tetragonal Nb₂Rh (I4/mcm), (101) facet, film thickness 10.0 Å by PBEsol -> E_vac − E_F 4.35 eV
rhombohedral Y₂TeS (R3m), (112̄0) facet, film thickness 4.0 Å by HSE06 -> theoretical bandgap 0.00 eV
RuIr₂Co₂, (0001) slab, thickness t ≈ 10 Å (ordered-cell indices), Rh substitution at the outermost Ir sites by LDA -> average DOS within approximately ±0.2 eV of the Fermi level 1.668 states/eV per atom, degree of spin polarisation around E_F -13.86 %, max. atomic spin moment m_s 1.358 μB
tetragonal LaPtAs (I4₁md), (110) facet, film thickness 5.9 Å by WC -> theoretical minimum direct band gap 0.365 eV
monoclinic KTlS (P2₁/m), (100) facet, film thickness 5.6 Å by r²SCAN+SOC -> CBM depth below vacuum 1.72 eV
rhombohedral K₃ScCl₆ (R3̄), neutral antisite Sc on the K sublattice (Sc_K) (site 1 of 2), supercell of 30 atoms by r2SCAN -> total magnetization of the cell 2 μB, max. atomic spin moment m_s 0.595 μB
AlB2-type MgB₂ (P6/mmm), Mg-site Re (Re_Mg), 1 out of 24 by BEEF-vdW -> substitutional energy -0.57 eV
tetragonal Y₂Pt₃AlSi₄ (P4̄m2), Y-site Lu (Lu_Y), 1 out of 8 by HSE06 -> average DOS within approximately ±0.4 eV of the Fermi level 0.218 states/eV per atom